Computed values

r²SCAN+D4 predicts that the (100) surface of Au2Zn3 (Fdd2) (9.2 Å film) has a surface energy σ of 0.98 J/m².
HISS+SOC gives intermetallic ScTiIrNi(110) (F-43m) (6.6 Å thick layer) (remark: doubtful: it includes the strain energy of another functional's geometry) a surface energy σ of 1.72 J/m².
DFT (PBEsol) gives ordered Ta0.6Nb0.4C(001) (Immm) (15.7 Å thick layer) a surface energy σ of 3.73 J/m².
r2SCAN meta-GGA predicts that intermetallic RhPt2Zn(10-10) (R-3m) (7.9 Å thick layer) has a surface energy σ of 1.86 J/m².
r²SCAN+SOC predicts that Cs2HfCl4Br2(100) (C2/m) (19.1 Å thick layer) (remark: doubtful: it includes the strain energy of another functional's geometry) has a surface energy σ of 0.11 J/m².
PET-OMat-S (machine-learned potential) gives intermetallic Ti2Co2Pd(100) (P4/mbm) (6.7 Å thick layer) a surface energy σ of 1.97 J/m².
EAM (force field) gives the (001) surface of PdNi4Cu4 (I4/mmm) (5.3 Å film) a surface energy σ of 1.65 J/m².
DFT (PBEsol) gives intermetallic YIrZn(100) (Cmcm) (6.2 Å thick layer) a surface energy σ of 1.55 J/m².
r2SCAN meta-GGA predicts that intermetallic Zr4Cu3(101) (I4/mmm) (12.7 Å thick layer) has a surface energy σ of 2.08 J/m².
DFT-LDA predicts that intermetallic Au2Ag8Zn(110) (C2/m) (7.8 Å thick layer) (remark: doubtful: it includes the strain energy of another functional's geometry) has a surface energy σ of 1.58 J/m².
HISS predicts that the (100) surface of SrRhCoSi2 (I-4m2) (6.0 Å film) (remark: doubtful: it includes the strain energy of another functional's geometry) has a surface energy σ of 1.68 J/m².
r2SCAN meta-GGA gives the (110) surface of CsBr2 (cesium bromide) (I4/mmm) (13.8 Å thick layer) a surface energy σ of 0.09 J/m².
HSE06 hybrid DFT predicts that AlTiSiN(11-20) (P6_3mc) (4.2 Å thick layer) (remark: doubtful: it includes the strain energy of another functional's geometry) has a surface energy σ of 0.82 J/m².
SOGGA predicts that intermetallic Ir2Co(100) (C2/m) (18.6 Å thick layer) (remark: doubtful: it includes the strain energy of another functional's geometry) has a surface energy σ of 3.54 J/m².
optB86b-vdW predicts that the (100) surface of SrBe2N2 (strontium beryllium nitride) (I4/mcm) (11.2 Å thick layer) (remark: doubtful: it includes the strain energy of another functional's geometry) has a surface energy σ of 2.33 J/m².
r2SCAN meta-GGA predicts that zinc-blende ZnPo(110) (6.7 Å thick layer) has a surface energy σ of 0.26 J/m².
MACE-MPA-0 (machine-learned potential) predicts that the (101) surface of TiW2 (I4/mmm) (11.9 Å film) has a surface energy σ of 3.19 J/m².
PET-MAD-S 1.6 (machine-learned potential) gives ordered In0.6Ga0.4As0.6Sb0.4(100) (Imm2) (6.5 Å thick layer) a surface energy σ of 0.56 J/m².
DFT (PBEsol) gives ordered In0.75Ga0.25P0.75Sb0.25(010) (Amm2) (16.7 Å thick layer) a surface energy σ of 0.71 J/m².
r²SCAN+D3(BJ) predicts that intermetallic Sc4PdIn3(110) (P4/mmm) (11.6 Å thick layer) (remark: doubtful: it includes the strain energy of another functional's geometry) has a surface energy σ of 1.35 J/m².
MACE-MPA-0+D3(BJ) (machine-learned potential) gives Lu2Ge2O7(110) (C2/m) (10.7 Å thick layer) a surface energy σ of 1.20 J/m².
DFT (PBEsol) gives the (100) surface of Ba3Al4 (Immm) (11.4 Å film) a surface energy σ of 0.73 J/m².
r²SCAN+SOC predicts that Sc4Te4Se(110) (C2/m) (3.8 Å thick layer) (remark: doubtful: it includes the strain energy of another functional's geometry) has a surface energy σ of 0.62 J/m².
HSE12s predicts that the (11-20) surface of AuIn4Sb (gold indium antimonide) (R-3m) (4.6 Å thick layer) (remark: doubtful: it includes the strain energy of another functional's geometry) has a surface energy σ of 0.45 J/m².
MACE-MPA-0 (machine-learned potential) predicts that the (0001) surface of Ca6Sn2O (calcium tin oxide) (P-3m1) (11.3 Å thick layer) has a surface energy σ of 0.57 J/m².
r²SCAN+SOC predicts that the (100) surface of Ca3Pd2Au7 (C2/m) (4.5 Å film) (remark: doubtful: it includes the strain energy of another functional's geometry) has a surface energy σ of 0.96 J/m².
r2SCAN meta-GGA gives the (0001) surface of C40 CrSi2 (P6222) (10.5 Å film) a surface energy σ of 2.00 J/m².
PET-OMat-S (machine-learned potential) predicts that intermetallic Pt4Cu3Al(100) (C2/m) (9.9 Å thick layer) has a surface energy σ of 1.73 J/m².
HSE06 hybrid DFT gives the (010) surface of ZrRhAs (Pnma) (7.8 Å film) (remark: doubtful: it includes the strain energy of another functional's geometry) a surface energy σ of 2.14 J/m².
PET-OMAD-S (machine-learned potential) gives ordered MgS0.5Te0.5(110) (I-42d) (4.3 Å thick layer) a surface energy σ of 0.38 J/m².
PBEsol+SOC gives rock-salt CeSb(001) (6.3 Å thick layer) a surface energy σ of 0.68 J/m².
r2SCAN meta-GGA predicts that InGaNAs(110) (Pmc2_1) (6.6 Å thick layer) has a surface energy σ of 0.67 J/m².